First-principles data

- tetragonal La$_3$Zn$_2$ (space group I4/mmm): r2SCAN Drude plasma energy ħΩ_p 3.54 eV, rms band velocity at the Fermi level 3.95 ×10⁵ m/s, ρλ 17.1 ×10⁻¹⁶ Ω m², lowest Drude plasma frequency 2.16 eV, maximum Drude plasma frequency 4.06 eV, resistivity × MFP along the best axis 13.3 ×10⁻¹⁶ Ω m²
- hexagonal LaPtRh (space group P$\bar{6}$m2): r2SCAN Drude plasma energy ħΩ_p 1.65 eV, rms band velocity at the Fermi level 3.89 ×10⁵ m/s, ρλ 81.6 ×10⁻¹⁶ Ω m², lowest Drude plasma frequency 1.55 eV, maximum Drude plasma frequency 1.82 eV, resistivity × MFP along the best axis 71.4 ×10⁻¹⁶ Ω m²
- tetragonal Co$_4$Hf$_5$Pd (space group P4/mmm): r2SCAN Drude plasma energy ħΩ_p 3.55 eV, rms band velocity at the Fermi level 3.82 ×10⁵ m/s, ρλ 16.5 ×10⁻¹⁶ Ω m², lowest Drude plasma frequency 1.22 eV, maximum Drude plasma frequency 4.26 eV, resistivity × MFP along the best axis 11.6 ×10⁻¹⁶ Ω m²
- tetragonal Ag$_3$In$_4$MgSr$_2$ (space group P$\bar{4}$m2): r2SCAN Drude plasma energy ħΩ_p 5.44 eV, rms band velocity at the Fermi level 7.48 ×10⁵ m/s, ρλ 13.0 ×10⁻¹⁶ Ω m², lowest Drude plasma frequency 4.57 eV, maximum Drude plasma frequency 5.83 eV, resistivity × MFP along the best axis 11.0 ×10⁻¹⁶ Ω m²